{"compound": "tetragonal HfVNiSi2(100) surface", "space_group": "I-4m2", "system": "7.5 Å film", "method": "GGA-PBE", "remark": "doubtful: it includes the strain energy of another functional's geometry", "surface energy per unit area [J/m2]": 2.0}